Relaxed structures from a DFT study of Cu on Pt's site at the 1/2⟨110⟩ 60° dislocation in Pt (Fm-3m)

They can include metastable forms and reference structures, such as a clean host or a free molecule. Learned potentials proposed many of the starting structures, and made any amorphous part.

The defect in the dipole's cell (CuPt629), relaxed in PBEsol with the first 417 atoms held:
630
Lattice="42.2779 0 -0.6929 1.1936 27.1104 0.6847 0 0 8.3149" pbc="T T T"
Pt 19.886 1.14 -0.294
Pt 40.86 10.074 -0.264
Pt 42.398 12.442 -0.335
Pt 14.929 1.365 -0.198
Pt 28.166 5.28 -0.194
Pt 23.306 5.441 -0.23
Pt 25.012 7.633 -0.173
Pt 39.349 7.726 -0.17
Pt 36.134 9.88 -0.16
Pt 41.211 3.319 -0.053
Pt 37.839 5.403 -0.083
Pt 29.799 7.508 -0.136
Pt 34.577 7.553 -0.115
Pt 31.403 9.778 -0.118
Pt 26.667 9.852 -0.117
Pt 23.578 12.271 -0.046
Pt 20.491 14.74 0.061
Pt 22.11 16.962 0.119
Pt 6.497 8.136 0.16
Pt 19.104 19.406 0.208
Pt 20.867 21.591 0.25
Pt 3.283 10.302 0.276
Pt 22.611 23.738 0.27
Pt 1.832 7.935 0.397
Pt 19.376 26.111 0.375
Pt 3.902 3.552 0.641
Pt 0.425 5.613 0.55
Pt 2.385 1.282 0.67
Pt 5.384 5.79 0.67
Pt 7.409 1.505 0.841
Pt 22.359 1.022 1.047
Pt 17.409 1.259 1.143
Pt 24.053 3.176 1.091
Pt 12.444 1.446 1.191
Pt 19.124 3.394 1.151
Pt 9.064 3.68 1.159
Pt 30.59 5.237 1.244
Pt 25.738 5.352 1.16
Pt 20.866 5.542 1.173
Pt 15.929 5.752 1.247
Pt 27.405 7.556 1.227
Pt 22.625 7.728 1.214
Pt 41.734 7.829 1.162
Pt 38.498 9.97 1.181
Pt 14.135 3.605 1.255
Pt 35.419 5.313 1.308
Pt 40.266 5.507 1.277
Pt 10.762 5.854 1.346
Pt 32.19 7.507 1.269
Pt 36.963 7.631 1.253
Pt 17.899 7.949 1.26
Pt 13.284 8.148 1.343
Pt 29.034 9.793 1.27
Pt 33.769 9.811 1.255
Pt 24.306 9.941 1.27
Pt 19.616 10.17 1.302
Pt 25.925 12.167 1.324
Pt 42.171 1.156 1.377
Pt 8.763 8.133 1.436
Pt 14.958 10.408 1.369
Pt 21.236 12.392 1.36
Pt 16.558 12.638 1.411
Pt 22.828 14.614 1.423
Pt 2.049 26.11 1.411
Pt 7.009 26.345 1.436
Pt 10.299 10.499 1.458
Pt 11.866 12.784 1.473
Pt 18.149 14.861 1.467
Pt 13.451 15.044 1.499
Pt 8.742 15.061 1.545
Pt 19.773 17.083 1.526
Pt 15.062 17.283 1.539
Pt 10.327 17.362 1.539
Pt 7.154 19.589 1.536
Pt 3.893 21.74 1.505
Pt 8.726 21.892 1.52
Pt 5.439 24.047 1.453
Pt 5.625 10.413 1.583
Pt 7.17 12.741 1.56
Pt 4.032 14.919 1.631
Pt 5.595 17.263 1.58
Pt 21.477 19.298 1.577
Pt 2.381 19.417 1.591
Pt 16.719 19.502 1.596
Pt 11.931 19.631 1.558
Pt 13.566 21.857 1.617
Pt 10.327 24.161 1.561
Pt 4.186 8.041 1.68
Pt 0.937 10.184 1.742
Pt 2.468 12.557 1.679
Pt 18.426 21.693 1.653
Pt 20.14 23.853 1.695
Pt 15.229 24.049 1.711
Pt 21.849 25.993 1.715
Pt 11.971 26.372 1.709
Pt 16.908 26.219 1.792
Pt 2.878 5.714 1.933
Pt 1.406 3.435 2.005
Pt 4.893 1.414 2.082
Pt 6.46 3.672 2.175
Pt 42.398 12.442 2.437
Pt 19.886 1.14 2.478
Pt 9.943 1.492 2.474
Pt 21.594 3.28 2.498
Pt 23.306 5.441 2.541
Pt 40.859 10.074 2.507
Pt 14.929 1.365 2.573
Pt 16.637 3.508 2.587
Pt 28.166 5.28 2.577
Pt 18.411 5.65 2.59
Pt 8.079 5.824 2.644
Pt 29.799 7.508 2.636
Pt 25.012 7.633 2.599
Pt 39.349 7.726 2.602
Pt 20.252 7.835 2.617
Pt 36.134 9.88 2.612
Pt 41.211 3.319 2.719
Pt 11.615 3.668 2.662
Pt 37.839 5.403 2.688
Pt 13.394 5.828 2.683
Pt 34.577 7.553 2.657
Pt 15.576 8.061 2.684
Pt 31.403 9.778 2.654
Pt 26.667 9.852 2.654
Pt 21.955 10.049 2.667
Pt 17.285 10.295 2.717
Pt 23.578 12.271 2.726
Pt 11.017 8.177 2.773
Pt 12.629 10.482 2.798
Pt 18.898 12.518 2.77
Pt 14.214 12.732 2.826
Pt 20.491 14.74 2.833
Pt 2.986 23.939 2.84
Pt 4.534 26.236 2.789
Pt 6.497 8.136 2.932
Pt 7.97 10.47 2.898
Pt 9.519 12.784 2.899
Pt 15.803 14.967 2.87
Pt 11.096 15.078 2.904
Pt 22.11 16.962 2.891
Pt 17.423 17.193 2.923
Pt 7.96 17.331 2.938
Pt 12.695 17.344 2.923
Pt 4.767 19.512 2.939
Pt 9.541 19.634 2.925
Pt 6.312 21.83 2.886
Pt 11.142 21.902 2.95
Pt 7.883 24.131 2.87
Pt 9.486 26.403 2.935
Pt 3.283 10.302 3.048
Pt 4.817 12.664 3.001
Pt 6.387 15.004 2.968
Pt 3.231 17.173 3.01
Pt 19.104 19.406 2.98
Pt 14.325 19.58 2.967
Pt 20.867 21.591 3.021
Pt 15.994 21.783 3.035
Pt 22.611 23.738 3.042
Pt 12.779 24.121 3.044
Pt 1.679 14.814 3.077
Pt 17.681 23.958 3.103
Pt 19.376 26.111 3.147
Pt 1.832 7.935 3.169
Pt 14.443 26.308 3.173
Pt 0.425 5.613 3.322
Pt 2.385 1.282 3.441
Pt 3.902 3.552 3.412
Pt 5.385 5.79 3.442
Pt 7.409 1.505 3.613
Pt 22.359 1.022 3.818
Pt 17.409 1.259 3.915
Pt 24.053 3.176 3.863
Pt 19.124 3.394 3.923
Pt 9.064 3.68 3.931
Pt 25.738 5.352 3.931
Pt 20.866 5.543 3.944
Pt 41.734 7.829 3.933
Pt 12.444 1.446 3.963
Pt 14.135 3.605 4.027
Pt 30.59 5.237 4.016
Pt 40.266 5.507 4.048
Pt 15.929 5.752 4.018
Pt 32.19 7.507 4.04
Pt 27.405 7.556 3.998
Pt 36.963 7.631 4.025
Pt 22.625 7.728 3.986
Pt 17.9 7.949 4.032
Pt 29.034 9.793 4.042
Pt 33.769 9.811 4.026
Pt 24.306 9.941 4.042
Pt 38.498 9.97 3.953
Pt 42.171 1.156 4.149
Pt 35.419 5.313 4.079
Pt 10.763 5.854 4.118
Pt 13.284 8.148 4.114
Pt 19.616 10.17 4.074
Pt 14.958 10.408 4.14
Pt 25.925 12.167 4.095
Pt 21.236 12.392 4.132
Pt 8.763 8.133 4.208
Pt 10.299 10.499 4.23
Pt 16.558 12.638 4.183
Pt 11.866 12.784 4.245
Pt 22.828 14.614 4.195
Pt 18.149 14.861 4.239
Pt 5.439 24.047 4.225
Pt 2.049 26.11 4.182
Pt 7.009 26.345 4.208
Pt 7.17 12.741 4.331
Pt 13.451 15.044 4.271
Pt 8.742 15.061 4.316
Pt 19.773 17.083 4.298
Pt 15.062 17.283 4.311
Pt 10.327 17.362 4.311
Pt 21.477 19.298 4.349
Pt 7.153 19.589 4.308
Pt 11.931 19.631 4.33
Pt 3.893 21.74 4.277
Pt 8.726 21.892 4.292
Pt 10.327 24.161 4.332
Pt 5.625 10.413 4.355
Pt 2.468 12.557 4.45
Pt 4.032 14.919 4.403
Pt 5.595 17.263 4.352
Pt 2.381 19.417 4.362
Pt 16.719 19.502 4.367
Pt 18.426 21.693 4.425
Pt 13.566 21.857 4.389
Pt 4.186 8.041 4.452
Pt 0.937 10.184 4.514
Pt 20.14 23.853 4.467
Pt 15.229 24.049 4.482
Pt 21.849 25.992 4.487
Pt 11.971 26.372 4.48
Pt 16.908 26.219 4.564
Pt 2.878 5.714 4.705
Pt 1.406 3.435 4.777
Pt 4.894 1.414 4.854
Pt 6.46 3.672 4.947
Pt 19.886 1.14 5.25
Pt 9.943 1.492 5.246
Pt 42.398 12.442 5.208
Pt 14.929 1.365 5.345
Pt 21.594 3.28 5.27
Pt 28.166 5.28 5.349
Pt 23.306 5.441 5.313
Pt 40.859 10.074 5.279
Pt 16.638 3.508 5.359
Pt 11.615 3.668 5.433
Pt 18.412 5.65 5.362
Pt 8.079 5.824 5.416
Pt 29.799 7.508 5.408
Pt 25.012 7.633 5.37
Pt 34.577 7.553 5.428
Pt 39.349 7.726 5.373
Pt 20.252 7.835 5.389
Pt 31.403 9.778 5.425
Pt 26.667 9.852 5.426
Pt 36.134 9.88 5.384
Pt 21.955 10.049 5.439
Pt 41.211 3.319 5.491
Pt 37.839 5.403 5.46
Pt 13.394 5.828 5.455
Pt 15.576 8.061 5.456
Pt 11.017 8.177 5.545
Pt 17.285 10.295 5.489
Pt 23.578 12.271 5.498
Pt 18.898 12.518 5.542
Pt 12.629 10.482 5.569
Pt 14.214 12.732 5.597
Pt 20.491 14.74 5.604
Pt 15.803 14.967 5.641
Pt 2.986 23.939 5.612
Pt 7.883 24.131 5.642
Pt 4.534 26.236 5.56
Pt 6.497 8.136 5.703
Pt 7.97 10.47 5.67
Pt 9.519 12.784 5.67
Pt 6.387 15.004 5.739
Pt 11.096 15.078 5.675
Pt 22.11 16.962 5.663
Pt 17.423 17.193 5.695
Pt 7.96 17.331 5.71
Pt 12.695 17.344 5.695
Pt 4.767 19.512 5.711
Pt 9.541 19.634 5.697
Pt 14.325 19.58 5.739
Pt 6.312 21.83 5.658
Pt 11.142 21.902 5.722
Pt 9.486 26.403 5.706
Pt 3.283 10.302 5.819
Pt 4.817 12.664 5.772
Pt 1.679 14.814 5.848
Pt 3.231 17.173 5.782
Pt 19.104 19.406 5.751
Pt 20.867 21.591 5.793
Pt 15.994 21.783 5.807
Pt 22.61 23.738 5.813
Pt 12.779 24.121 5.815
Pt 1.832 7.935 5.94
Pt 17.68 23.958 5.875
Pt 19.376 26.111 5.919
Pt 14.443 26.308 5.944
Pt 0.425 5.613 6.093
Pt 2.385 1.282 6.213
Pt 3.902 3.552 6.184
Pt 5.385 5.79 6.213
Pt 7.409 1.505 6.384
Pt 22.359 1.022 6.59
Pt 24.053 3.176 6.634
Pt 17.409 1.259 6.687
Pt 12.444 1.446 6.735
Pt 19.124 3.394 6.695
Pt 9.064 3.68 6.702
Pt 25.738 5.352 6.703
Pt 20.866 5.543 6.716
Pt 41.734 7.829 6.705
Pt 38.498 9.97 6.725
Pt 14.135 3.605 6.798
Pt 30.59 5.237 6.788
Pt 40.266 5.507 6.82
Pt 15.929 5.752 6.79
Pt 32.19 7.507 6.812
Pt 27.405 7.556 6.77
Pt 36.963 7.631 6.797
Pt 22.625 7.728 6.758
Pt 17.9 7.949 6.803
Pt 29.034 9.793 6.814
Pt 33.769 9.811 6.798
Pt 24.306 9.941 6.814
Pt 19.616 10.17 6.846
Pt 42.171 1.156 6.921
Pt 35.419 5.313 6.851
Pt 10.762 5.854 6.889
Pt 13.284 8.148 6.886
Pt 14.958 10.408 6.912
Pt 25.925 12.167 6.867
Pt 21.236 12.392 6.904
Pt 8.763 8.133 6.98
Pt 10.299 10.499 7.002
Pt 16.558 12.638 6.954
Pt 11.866 12.784 7.017
Pt 22.828 14.614 6.966
Pt 18.149 14.861 7.011
Pt 13.451 15.044 7.042
Pt 3.893 21.74 7.048
Pt 5.439 24.047 6.996
Pt 2.049 26.11 6.954
Pt 7.009 26.345 6.979
Pt 5.625 10.413 7.126
Pt 7.17 12.741 7.103
Pt 8.742 15.061 7.088
Pt 19.773 17.083 7.07
Pt 5.595 17.263 7.123
Pt 15.062 17.283 7.083
Pt 10.327 17.362 7.083
Pt 21.477 19.298 7.12
Pt 2.381 19.417 7.134
Pt 16.719 19.502 7.139
Pt 7.153 19.589 7.08
Pt 11.931 19.631 7.101
Pt 8.726 21.892 7.063
Pt 10.327 24.161 7.104
Pt 4.186 8.041 7.224
Pt 2.468 12.557 7.222
Pt 4.032 14.919 7.174
Pt 18.426 21.693 7.196
Pt 13.566 21.857 7.16
Pt 20.14 23.853 7.239
Pt 0.937 10.184 7.286
Pt 15.229 24.049 7.254
Pt 21.849 25.992 7.259
Pt 16.908 26.219 7.336
Pt 11.971 26.372 7.252
Pt 1.406 3.435 7.549
Pt 2.878 5.714 7.477
Pt 4.893 1.414 7.625
Pt 6.46 3.672 7.718
Pt 9.943 1.492 8.018
Pt 21.594 3.28 8.042
Pt 16.637 3.508 8.131
Pt 18.411 5.65 8.134
Pt 11.615 3.668 8.205
Pt 8.079 5.824 8.187
Pt 13.393 5.828 8.227
Pt 20.252 7.835 8.16
Pt 15.576 8.061 8.227
Pt 21.955 10.049 8.211
Pt 11.017 8.177 8.317
Pt 17.285 10.295 8.261
Pt 12.629 10.482 8.341
Pt 18.898 12.518 8.314
Pt 4.533 26.236 8.332
Pt 7.97 10.47 8.442
Pt 14.214 12.732 8.369
Pt 9.519 12.784 8.442
Pt 15.803 14.967 8.413
Pt 11.096 15.078 8.447
Pt 6.312 21.83 8.429
Pt 2.986 23.939 8.384
Pt 7.883 24.131 8.414
Pt 4.817 12.664 8.544
Pt 6.387 15.004 8.511
Pt 17.423 17.193 8.467
Pt 7.96 17.331 8.482
Pt 12.695 17.344 8.467
Pt 4.767 19.512 8.483
Pt 9.541 19.634 8.468
Pt 14.325 19.58 8.511
Pt 11.142 21.902 8.493
Pt 9.485 26.403 8.478
Pt 1.679 14.814 8.62
Pt 3.231 17.173 8.554
Pt 15.994 21.783 8.578
Pt 17.68 23.958 8.647
Pt 12.779 24.121 8.587
Pt 14.443 26.308 8.716
Pt 24.828 0.913 -0.368
Pt 29.765 0.76 -0.273
Pt 26.505 3.084 -0.283
Pt 39.258 14.589 -0.259
Pt 37.695 12.226 -0.211
Pt 31.404 2.979 -0.137
Pt 33.005 5.25 -0.098
Pt 28.278 12.093 -0.077
Pt 32.986 12.086 -0.124
Pt 29.863 14.354 -0.053
Pt 34.555 14.412 -0.141
Pt 34.72 0.799 -0.021
Pt 39.685 1.031 0.01
Pt 36.292 3.097 -0.033
Pt 25.169 14.496 0.01
Pt 31.433 16.653 -0.039
Pt 32.96 19.094 -0.026
Pt 26.768 16.728 0.053
Pt 28.437 18.99 0.081
Pt 31.033 21.281 0.082
Pt 23.827 19.185 0.162
Pt 25.811 21.384 0.173
Pt 27.611 23.526 0.167
Pt 29.303 25.68 0.243
Pt 32.687 23.44 0.289
Pt 24.328 25.874 0.278
Pt 34.319 25.632 0.577
Pt 36.312 21.356 0.708
Pt 39.341 25.859 0.745
Pt 37.81 23.59 0.762
Pt 42.795 23.823 0.777
Pt 41.298 21.531 0.861
Pt 27.294 0.821 1.031
Pt 39.892 19.211 1.016
Pt 40.048 12.33 1.115
Pt 41.607 14.703 1.061
Pt 38.441 16.844 1.143
Pt 28.955 3.012 1.158
Pt 35.34 12.141 1.224
Pt 36.908 14.482 1.191
Pt 32.245 0.739 1.26
Pt 33.847 3.012 1.32
Pt 30.633 12.062 1.289
Pt 32.209 14.364 1.292
Pt 33.755 16.685 1.289
Pt 35.222 19.008 1.252
Pt 37.199 0.908 1.399
Pt 38.747 3.203 1.352
Pt 27.514 14.404 1.367
Pt 29.1 16.656 1.394
Pt 30.705 18.965 1.418
Pt 24.441 16.838 1.476
Pt 26.147 19.074 1.51
Pt 28.335 21.307 1.514
Pt 30.132 23.457 1.544
Pt 33.654 21.311 1.556
Pt 23.32 21.484 1.603
Pt 25.098 23.625 1.605
Pt 26.811 25.765 1.622
Pt 0.868 17.07 1.682
Pt 31.793 25.644 1.752
Pt 35.263 23.472 2.004
Pt 36.833 25.732 2.098
Pt 41.837 25.985 2.12
Pt 38.842 21.43 2.24
Pt 40.32 23.706 2.178
Pt 42.272 19.315 2.332
Pt 24.828 0.912 2.404
Pt 40.789 16.961 2.447
Pt 29.762 0.763 2.501
Pt 26.505 3.084 2.488
Pt 39.259 14.588 2.512
Pt 37.536 19.103 2.507
Pt 31.405 2.98 2.635
Pt 32.986 12.083 2.647
Pt 37.695 12.226 2.561
Pt 34.557 14.403 2.632
Pt 36.097 16.736 2.608
Pt 34.723 0.801 2.75
Pt 36.293 3.097 2.738
Pt 33.005 5.25 2.673
Pt 28.278 12.093 2.694
Pt 29.863 14.356 2.719
Pt 31.43 16.647 2.733
Pt 39.685 1.033 2.781
Pt 25.169 14.496 2.782
Pt 26.769 16.727 2.824
Pt 32.958 19.015 2.758
Pt 28.438 18.987 2.852
Pt 23.826 19.184 2.934
Pt 31.006 21.284 2.856
Pt 25.799 21.383 2.948
Pt 1.462 21.637 2.913
Pt 27.604 23.525 2.942
Pt 29.296 25.678 3.017
Pt 24.327 25.874 3.05
Pt 32.693 23.442 3.077
Pt 34.322 25.64 3.349
Pt 36.336 21.356 3.488
Pt 37.829 23.594 3.535
Pt 42.8 23.825 3.549
Pt 39.347 25.862 3.515
Pt 41.305 21.531 3.633
Pt 27.294 0.822 3.803
Pt 41.606 14.703 3.833
Pt 39.893 19.21 3.787
Pt 28.954 3.014 3.929
Pt 40.048 12.33 3.887
Pt 38.441 16.844 3.914
Pt 32.249 0.741 4.033
Pt 35.34 12.14 3.996
Pt 36.909 14.481 3.961
Pt 35.223 19.012 4.034
Pt 33.848 3.013 4.092
Pt 38.748 3.205 4.124
Pt 30.633 12.062 4.061
Pt 27.514 14.403 4.138
Pt 32.209 14.361 4.065
Pt 33.756 16.677 4.066
Pt 37.204 0.911 4.171
Pt 29.098 16.655 4.167
Pt 24.441 16.838 4.247
Pt 30.7 18.966 4.194
Pt 26.148 19.074 4.282
Pt 28.357 21.309 4.281
Pt 30.147 23.458 4.321
Pt 33.705 21.32 4.418
Pt 23.325 21.485 4.377
Pt 25.102 23.626 4.379
Pt 26.812 25.765 4.395
Pt 0.868 17.071 4.454
Pt 31.8 25.646 4.515
Pt 35.288 23.485 4.78
Pt 36.846 25.738 4.87
Pt 41.839 25.986 4.893
Pt 38.852 21.431 5.01
Pt 40.323 23.708 4.951
Pt 42.271 19.316 5.105
Pt 24.829 0.913 5.176
Pt 40.79 16.962 5.219
Pt 29.767 0.761 5.273
Pt 26.505 3.084 5.26
Pt 37.695 12.226 5.332
Pt 39.258 14.589 5.284
Pt 37.534 19.107 5.283
Pt 31.405 2.98 5.407
Pt 33.005 5.251 5.445
Pt 32.986 12.084 5.42
Pt 34.555 14.408 5.405
Pt 36.098 16.731 5.379
Pt 34.725 0.803 5.522
Pt 36.293 3.098 5.509
Pt 28.278 12.093 5.466
Pt 29.863 14.355 5.491
Pt 31.429 16.647 5.507
Pt 32.952 19.029 5.536
Pt 39.687 1.033 5.553
Pt 25.169 14.496 5.553
Pt 26.768 16.728 5.596
Pt 28.436 18.99 5.624
Pt 31.06 21.285 5.629
Pt 23.828 19.185 5.706
Pt 25.824 21.386 5.72
Pt 1.465 21.637 5.685
Pt 27.619 23.527 5.713
Pt 29.305 25.683 5.787
Pt 24.328 25.874 5.821
Pt 32.722 23.437 5.868
Pt 34.333 25.643 6.124
Pt 36.311 21.351 6.264
Pt 37.811 23.586 6.31
Pt 42.797 23.824 6.322
Pt 39.346 25.86 6.288
Pt 41.302 21.532 6.406
Pt 27.295 0.822 6.575
Pt 41.607 14.703 6.604
Pt 39.891 19.212 6.56
Pt 28.954 3.014 6.701
Pt 40.048 12.33 6.658
Pt 36.909 14.481 6.734
Pt 38.441 16.845 6.685
Pt 32.248 0.738 6.804
Pt 30.633 12.062 6.832
Pt 35.34 12.142 6.768
Pt 32.21 14.366 6.837
Pt 33.753 16.702 6.841
Pt 35.221 19.028 6.803
Pt 37.202 0.91 6.943
Pt 33.848 3.013 6.864
Pt 38.746 3.202 6.896
Pt 27.515 14.404 6.91
Pt 29.099 16.657 6.939
Pt 24.441 16.838 7.019
Pt 30.701 18.968 6.965
Pt 26.148 19.074 7.053
Pt 28.387 21.311 7.054
Cu 33.68 21.32 7.127
Pt 23.328 21.485 7.146
Pt 30.149 23.459 7.087
Pt 25.104 23.627 7.148
Pt 0.868 17.071 7.226
Pt 26.814 25.766 7.165
Pt 31.806 25.634 7.287
Pt 35.242 23.453 7.544
Pt 36.841 25.739 7.641
Pt 40.314 23.706 7.721
Pt 41.837 25.985 7.664
Pt 38.834 21.432 7.782
Pt 42.271 19.316 7.876
Pt 40.789 16.962 7.99
Pt 37.535 19.104 8.05
Pt 36.098 16.734 8.15
Pt 1.463 21.637 8.457
